DFT results

[r2SCAN+rVV10] free-standing HfO2 slab (parent phase: antipolar orthorhombic Pbca, orientation: (201), cation layers: 8), top and bottom surfaces each with 3 H2O added per 74 Å², Miller indices of the 10.0 × 5.2 × 5.0 Å cell (remark: not checked against measurements; sensitive to the arrangement of H): percentage change from bulk in the separation of cation layers 7 and 8 (labelled from the surface whose vacuum level is higher) = -6.3 %